Simulation summary

α-cristobalite SiO2(101) with a single-silanol density of 4.9 nm⁻², band of the torsion of OH bonded to Si (2 modes per cell) at the reacting site before the step Hf-O-H* + SiCl4 → Hf-O-SiCl3* + HCl (earlier: HfCl4 binds at O-H and loses Cl as HCl, then H2O replaces the grafted group's Cl with OH, releasing HCl (three times)), 1.6 nm² supercell / GGA-PBEsol (remark: not checked against measurements) / surface-normal component of the infrared intensity per cell: 33 km/mol
amorphous HfO2 with 6.7×10¹⁴ OH/cm², reaction O-H* + HfCp2Me2 → O-Hf(C5H5)2Me* + CH4 (HfCp2Me2 = bis(cyclopentadienyl)dimethylhafnium), 1.19 nm² surface unit cell / r2SCAN+rVV10 (remark: not checked against measurements; one patch of a glass that a learned potential made) / energy change of reaction from isolated reactants to adsorbed products: -2.68 eV / overall reaction energy, separated reactants to separated products: -2.37 eV / desorption energy of the gaseous by-product: 0.30 eV
ZB ZnO containing 75% magnesium (cation basis), fully relaxed Mg36Zn12O48 supercell, one special quasi-random structure / HSE06 on r2SCAN+rVV10 geometries (remark: this method missed its lab check) / calculated energy gap (counting any defect levels): 4.27 eV
amorphous InGaZnO4 (cooled at 3 K/ps), O atom (bonded to 3 In and 1 Ga; 3.81 Å from the defect) at an O vacancy (charge +2; the missing O was bonded to 2 In, 1 Ga and 1 Zn; nearest metals Zn at 2.0 Å, In at 2.4 Å, Ga at 2.6 Å, In at 2.8 Å and Zn at 3.2 Å) / r2SCAN meta-GGA (remark: not checked against measurements; a learned potential made the glass; without the cell's charged background, about 0.2 eV higher per unit of positive charge; with the core hole its sign may differ) / initial-state O 1s core-level shift (CLS) from the mean O binding energy in the defect-free film: 0.87 eV / ΔE_B(O 1s, initial state) with respect to the same site in the defect-free cell: 0.17 eV